- ordered Ba0.75Ca0.25Si2 (R32): MACE-MPA-0 (machine-learned potential) polycrystalline shear wave velocity 2.346 km s⁻¹, ΘD (elastic) 270.4 K
- Na2PbOTe (P4/mmm): vdW-DF2 polycrystalline shear wave velocity 2.031 km s⁻¹, ΘD (elastic) 232.7 K
- AgAuCuTaTe4 (P222): DFT-PBEsol polycrystalline shear wave velocity 1.466 km s⁻¹, ΘD (elastic) 158.7 K
- ZnGePSb (Cc): DFT-PBEsol polycrystalline shear wave velocity 2.721 km s⁻¹, ΘD (elastic) 314.3 K
- ZnCd2O3 (Cmc21): DFT-PBEsol polycrystalline shear wave velocity 1.860 km s⁻¹, ΘD (elastic) 257.7 K
- InGa2N2As (Imm2): DFT-PBEsol polycrystalline shear wave velocity 2.492 km s⁻¹, ΘD (elastic) 331.6 K
- ordered In0.5GaAl0.5O3 (P1): DFT-PBEsol polycrystalline shear wave velocity 3.505 km s⁻¹, ΘD (elastic) 535.0 K
- LuSc2S4 (C2/m): SevenNet-l3i5 (machine-learned potential) polycrystalline shear wave velocity 2.767 km s⁻¹, ΘD (elastic) 330.1 K
- ordered HgTe0.75Se0.25 (P-43m): PET-OMat-S (machine-learned potential) polycrystalline shear wave velocity 1.387 km s⁻¹, ΘD (elastic) 140.8 K
- ordered Sn0.5Si0.5HfO4 (C2/m): DFT-PBEsol polycrystalline shear wave velocity 3.793 km s⁻¹, ΘD (elastic) 562.8 K
- ordered CuAl0.5Ga0.5I4 (C2): Hartree-Fock polycrystalline shear wave velocity 0.927 km s⁻¹, ΘD (elastic) 82.01 K
- ZnHfS3 (R-3c): DFT (LDA) polycrystalline shear wave velocity 2.521 km s⁻¹, ΘD (elastic) 312.7 K
- Ta2CrMn3 (R-3m): DFT-r2SCAN (remark: doubtful) polycrystalline shear wave velocity 3.228 km s⁻¹, ΘD (elastic) 441.9 K
- ordered ZnTe0.5Se0.5 (Cm): HSE12 polycrystalline shear wave velocity 1.494 km s⁻¹, ΘD (elastic) 160.2 K
- ordered Ta0.5Nb0.5Mo4 (P-1): PET-MAD-S 1.6 (machine-learned potential) polycrystalline shear wave velocity 2.945 km s⁻¹, ΘD (elastic) 386.4 K
- CdZn3TeSe3 (Pm): MACE-MPA-0 (machine-learned potential) polycrystalline shear wave velocity 1.981 km s⁻¹, ΘD (elastic) 220.9 K
- Rb2TiBr4Cl2 (I4/mmm): PET-OMAD-S (machine-learned potential) polycrystalline shear wave velocity 1.363 km s⁻¹, ΘD (elastic) 145.3 K
- VCrNi10 (C2/m): PET-OMat-S (machine-learned potential) polycrystalline shear wave velocity 3.334 km s⁻¹, ΘD (elastic) 498.9 K
- LiAgLuBiTe4 (P2/m): DFT-PBEsol polycrystalline shear wave velocity 1.662 km s⁻¹, ΘD (elastic) 182.9 K
- ordered NaLi2P0.5Sb0.5 (Pmm2): optPBE-vdW polycrystalline shear wave velocity 2.621 km s⁻¹, ΘD (elastic) 314.4 K
- BeO (P63/m): DFT-r2SCAN polycrystalline shear wave velocity 6.409 km s⁻¹, ΘD (elastic) 1054 K [lab value: BeO (P63mc): Debye temperature = 1173 K; BeO (wurtzite, P63mc): transverse speed of sound = 7.279 km/s (298 K, Hill average of single-crystal elastic constants, ultrasonic pulse)]
- BeZnPb2SbPAs2 (P1): PET-MAD-S 1.6 (machine-learned potential) polycrystalline shear wave velocity 2.110 km s⁻¹, ΘD (elastic) 237.3 K
- ordered Mg0.25Cd0.75S0.25Te0.75 (Amm2): DFT-PBEsol polycrystalline shear wave velocity 1.643 km s⁻¹, ΘD (elastic) 174.6 K
- HfSnGe2O8 (Cmmm): DFT-r2SCAN polycrystalline shear wave velocity 4.080 km s⁻¹, ΘD (elastic) 612.0 K
- EuAl2GaSi (I4mm): DFT-PBEsol polycrystalline shear wave velocity 2.324 km s⁻¹, ΘD (elastic) 291.2 K
- ScAl4P3Se3 (Pmm2): DFT-PBEsol polycrystalline shear wave velocity 2.384 km s⁻¹, ΘD (elastic) 278.5 K
- GaAl2B2As5 (Imm2): DFT-PBEsol polycrystalline shear wave velocity 3.472 km s⁻¹, ΘD (elastic) 431.6 K
- AuAsO2 (P21/m): DFT-PBEsol polycrystalline shear wave velocity 1.399 km s⁻¹, ΘD (elastic) 191.2 K
- MoPd6Al (P4/mmm): DFT-PBEsol polycrystalline shear wave velocity 2.895 km s⁻¹, ΘD (elastic) 396.0 K
- ordered Cs0.5Rb0.5NaZr0.5Ti0.5O3 (Amm2): DFT-PBEsol polycrystalline shear wave velocity 2.233 km s⁻¹, ΘD (elastic) 295.0 K
- BaSrPtO3 (C2/m): DFT-PBEsol polycrystalline shear wave velocity 2.537 km s⁻¹, ΘD (elastic) 334.2 K
- SrGeF (R-3m): DFT-PBEsol polycrystalline shear wave velocity 2.742 km s⁻¹, ΘD (elastic) 331.4 K